Simulation summary

compound, system, theory, remark, result
α-cristobalite SiO2(101) with 4.9 single silanols per nm², "reaction O-H* + Si(nPr)Cl3 → O-Si(nPr)Cl2* + HCl (first ligand exchange), 1.63 nm² cell", r²SCAN+rVV10, -, transition-state interatomic distance of the H–Cl bond made in the reaction 2.16 Å; transition-state interatomic distance of the Si–O bond made in the reaction 1.81 Å; d(O–H) at the TS (bond cleaved) 0.99 Å; d(Si–Cl) at the TS (bond cleaved) 2.45 Å; lower bound on the magnitude of the imaginary frequency at the transition state 55 cm⁻¹
"Ge(100)-(2×1) with each dimer carrying OH on one atom and H on the other, OH always on the same side of the row", "reaction O-H* + ZrCl4 → O-ZrCl3* + HCl (first ligand exchange), 1.28 nm² surface cell", r²SCAN+rVV10, -, transition-state interatomic distance of the H–Cl bond made in the reaction 1.33 Å; transition-state interatomic distance of the Zr–O bond made in the reaction 2.00 Å; d(O–H) at the TS (bond cleaved) 1.73 Å; d(Zr–Cl) at the TS (bond cleaved) 2.87 Å; lower bound on the magnitude of the imaginary frequency at the transition state 111 cm⁻¹
Si(110) surface with each topmost Si atom capped by one hydrogen atom, "reaction Si-H* + BCl3 → Si-BCl2* + HCl, 1.25 nm² supercell", r²SCAN+rVV10, -, dTS(H–Cl) of the bond formed in the reaction 1.56 Å; dTS(B–Si) of the bond formed in the reaction 2.20 Å; dTS(Si–H) of the bond cleaved in the reaction 1.99 Å; lower bound on the magnitude of the imaginary vibrational frequency at the transition state 739 cm⁻¹
amorphous InGaZnO4 with 6.9 OH per nm², "reaction O-H* + SiCl4 → O-SiCl3* + HCl (first ligand exchange), 1.16 nm² cell", r²SCAN+rVV10, one patch of a glass that a learned potential made, TS bond length of the new H-Cl bond 1.91 Å; TS bond length of the new Si-O bond 1.69 Å; TS bond length of the scissile O-H bond 1.02 Å; TS bond length of the scissile Si-Cl bond 2.66 Å
OH-terminated amorphous Al2O3 (7.2 OH nm⁻²), "reaction O-H* + MoCl5 → O-MoCl4* + HCl, 1.11 nm² supercell", r²SCAN+rVV10, one patch of a glass that a learned potential made; other bonds change too; the slab has a lower form, dTS(H–Cl) of the bond formed in the reaction 1.51 Å; dTS(Mo–O) of the bond formed in the reaction 1.85 Å; dTS(O–H) of the bond cleaved in the reaction 1.28 Å; lower bound on the magnitude of the imaginary vibrational frequency at the transition state 887 cm⁻¹